First-principles data

* O vacancy near the a-HfO$_{2}$/monolayer-MoS$_{2}$ interface, 1.6 Å from interface 2 on the amorphous HfO$_{2}$ side, site bound to 3 Hf, Fermi energy at the valence band edge of the MoS$_{2}$ monolayer, chemical potential from molecular O$_{2}$: HSE06+D3(BJ) (remark: one site in one model; the defect moves or rebonds away from this site; not converged with the cell's size; a lower structure may be missing; not checked against measurements) defect formation energy in charge state +2 -1.31 eV
* near-interface H_i at the GaN(0001)/pseudomorphic Al$_{0.5}$Ga$_{0.5}$N interface, 2.6 Å into the Al0.5Ga0.5N from interface 2, the N face, (000-1), of GaN against Al0.5Ga0.5N, bonded to 1 Ga + 1 N at charge +1, bonded to 1 Al + 2 Ga at charge -1, Fermi level at the VBM of GaN, against H2 molecules: DFT-r2SCAN (remark: one site in one model; not checked against measurements) defect formation energy in charge state +1 0.01 eV, defect formation energy in charge state 0 2.91 eV, defect formation energy in charge state -1 4.18 eV
* [Al(CH$_{3}$CH(CH$_{2}$)CH$_{3}$)3Cl] adsorbed on the RuAl(110) slab with both Al and Ru in its terminating layer: rev-vdW-DF2 (remark: this method missed its lab check) formation energy relative to Al(s), CH$_{4}$(g), HCl(g) and H$_{2}$(g) 4.63 eV
* interstitial O near the interface of amorphous Al2O3 on monolayer MoS2, 2.1 Å into the amorphous Al2O3 from interface 1, bonded to 1 Al + 1 O at charge +2, bonded to 2 Al + 1 H at charge -2, Fermi level at the VBM of monolayer MoS2, against O2 molecules: HISS (remark: one site in one model; includes a wider rearrangement of the stack; not converged with the cell's size; an unsure charge correction; not checked against measurements) defect formation energy in charge state +2 0.14 eV
* SiH$_{3}$SiH$_{2}$/CoSi$_{2}$(111) (Si-terminated) with 2.7 Cp/nm² preadsorbed, cell cross-section 1.49 nm^2: rev-vdW-DF2 (remark: this method missed its lab check on clean surfaces; the layer rearranges into a higher form than its reference, and a lower one may exist; the search may have missed a lower arrangement of the layer) formation energy relative to SiH$_{4}$(g) and H$_{2}$(g) -0.46 eV
* COOH adsorbed on Mo(321) with a precoverage of 9.0 CO nm⁻², cell cross-section 1.11 nm^2: rev-vdW-DF2 (remark: this method missed its lab check on clean surfaces; the layer rearranges into a higher form than its reference, and a lower one may exist; the layer has a lower arrangement that the search missed; the search may have missed a lower arrangement of the layer) formation energy referenced to gas-phase H$_{2}$O, CH$_{4}$ and H$_{2}$ 0.76 eV, adsorption energy relative to that on the clean surface (positive = destabilized) 0.38 eV
* Al(CH3CH(CH2)CH3)2 adsorbed on Al/Cu-terminated η2-CuAl(001) (axes b < c < a): rev-vdW-DF2 (remark: this method missed its lab check) ΔE$_{f}$ (vs. Al(s), CH$_{4}$(g), H$_{2}$(g)) 4.03 eV
* an O vacancy near the interface of HfO2/SiO2 on Si(001) (model 2), 2.0 Å into the amorphous HfO2 from interface 3, the second interface of SiO2 with HfO2, at a site bonded to 3 Hf, Fermi level at the VBM of Si, against O2 molecules: DFT-HSE06 (remark: one site in one model; the defect moves or rebonds away from this site; a lower structure may be missing; not checked against measurements) defect formation energy in charge state +2 2.84 eV